[Boltzmann equation in r2SCAN] GaAlO3 in R32: coherence fraction κC/(κP + κC) at 600 K from r2SCAN BTE calculations = 13.00 %, lattice thermal conductivity anisotropy ratio κ_max/κ_min at 600 K (BTE, r2SCAN) = 1.12, minimum over directions of the lattice thermal conductivity κl at 600 K from r2SCAN Boltzmann transport = 6.56 W m-1 K-1, r2SCAN Boltzmann-equation mean phonon linewidth relative to frequency at 600 K = 3.00 %, lattice thermal conductivity (κxx + κyy + κzz)/3 at 600 K in r2SCAN = 6.8 W m-1 K-1